Calculated properties

formula	symmetry	functional	remark	result
Gd2Ni2O5	P-1	r²SCAN+U	-	enthalpy of formation -2.56 eV per atom
MnFeHfN3	P3m1	r²SCAN	-	mass per unit volume 7.63 g/cc; formation energy ΔE_cp relative to the most competing phases 122 meV/atom; cohesive energy 5.61 eV per atom
Mn2Si3O8	P-1	r²SCAN	-	mass per unit volume 3.18 g/cc; formation energy ΔE_cp relative to the most competing phases 22 meV/atom; cohesive energy 6.00 eV per atom
Li2Si2O5·10H2O	C2	r²SCAN+rVV10	-	mass per unit volume 1.89 g/cc; formation energy ΔE_cp relative to the most competing phases 23 meV/atom; cohesive energy 4.08 eV per atom
BaC2	Cmmm	r²SCAN	-	ion-clamped dielectric constant (r²SCAN) 4.26
MnZrGeN3	P1	r²SCAN	-	net magnetic moment μ 0.00 μ_B/atom
Na6Li2Co5MnW6O28	Cm	LDA+U, by the generalised Bloch theorem	-	spin-spiral period length 2π/q via the generalized Bloch theorem (GBT) 9 angstrom
NbMoFeRu3ZnSn	P4/nmm	PBEsol	the magnetic order is undecided	highest magnetic moment on any atom 0.94 μB; saturation magnetization 0.00 T; magnitude of the spin polarisation P at the Fermi energy 0.00 %; FM stabilisation energy against the most favourable competing order -1 meV per magnetic atom